DFT results

Within r2SCAN+rVV10, a Cl atom (in Cl3Zr; bonded to Zr; accepting an H bond from O; Cl-Zr 2.42 Å; one of 2 alike) of the adsorbed product of the step O-H* + ZrCl4 → O-ZrCl3* + HCl on hydroxyl-covered (0001) face of alpha-Al2O3 bearing 15.3 bridged OH groups per square nanometre (coverage 0.73 per nm²) (remark: the product may have lower forms) is found to have a r(H···A) as hydrogen-bond acceptor from O–H of 2.37 Å and a vertical distance above the highest heavy atom of the adsorbate-free surface of 2.9 Å.